Computed values

GeSi3C3Sn (Pm), Bi substituting for Sn, 1 in 4; PET-OMat-S (machine-learned potential); substitution energy E_sub: 1.53 eV
BaTa2O6 (barium metatantalate) (C2/m, No. 12); DFT (PBEsol); calculated minimum direct energy gap: 4.077 eV; vs lab value: BaTa2O6 (tetragonal, P4/mbm): band gap 3.8 eV
Sr3Ta2O7 (I4/mmm), neutral B interstitial, 24-atom cell, from the pure elements; hybrid DFT (HSE06) (remark: doubtful: it includes the strain energy of another functional's geometry); formation energy E_f: 0.61 eV
(0001) hexagonal diuranium trinitride surface, 17.0 Å thick film; PET-OMat-S (machine-learned potential); surface formation energy: 1.07 J/m²
Ti5Sn3 (P6_3/mcm, No. 193), Cd substituting for Sn (CdSn), 1/12 substitution; DFT (r2SCAN); substitution energy E_sub: 1.41 eV
(10-10) AgGa3Al surface (P6_3mc, No. 186), 7.7 Å thick film; hybrid DFT (HSE06); density of states within about 0.2 eV of the Fermi energy: 0.277 states/eV per atom
Ca3ZnO (R-3m, No. 166), In substituting for Zn (InZn), 1/7 substitution; DFT (r2SCAN); a: 6.805 Å; c-axis lattice parameter: 8.337 Å; doped-site bond distance d_avg, averaged over the 12 nearest neighbours: 3.407 Å; relative change in volume per atom: 0.578 %
(11-20) NaGeP surface (P6_3mc, No. 186), 3.6 Å thick film; HISS; electron affinity χ: 2.50 eV
TiVO4 (Pca2_1, No. 29), Cr substituting for vanadium (Cr_{V}), doped with 12.5% chromium; hybrid DFT (HSE06) (remark: doubtful: the cells may differ in a second way, such as a distortion that only some of them made, so their differences needn't come from the stated change); calculated widest band gap in the vicinity of the Fermi level: 2.402 eV; calculated HOMO-LUMO energy gap ΔEHL: 2.402 eV
Ca2Pt3CuGa4 (P-4m2, No. 115), La substituting for Ca (LaCa), 1/8 substitution; DFT (r2SCAN); a: 4.258 Å; c-axis lattice parameter: 10.29 Å; doped-site bond distance d_avg, averaged over the 16 nearest neighbours: 3.316 Å; relative change in volume per atom: 0.557 %
Cu2HgGeSe2Te2 (Fmm2), neutral Ge vacancy, 32-atom cell; HSE12s; density of states within about 0.4 eV of the Fermi energy: 0.365 states/eV per atom
SrMg2YAu4 (R-3m, No. 166), neutral Mg monovacancy (VMg), 32-atom supercell, elemental reference states; OFR2 (remark: doubtful: it includes the strain energy of another functional's geometry); formation energy E_f: 1.43 eV